Simulation summary

According to r2SCAN+rVV10 with HSE06 band edges, a vertical MgCl2/HfSSe heterostructure of monolayers (remark: this method failed a lab check: barrier for holes) has a valence-band offset (HfSSe minus MgCl2) of 2.98 eV.